[PET-OMat-S (machine-learned potential)] SnSe, freestanding sheet, under an in-plane biaxial strain of +2% (remark: without LO-TO splitting): top optical phonon = 198 cm-1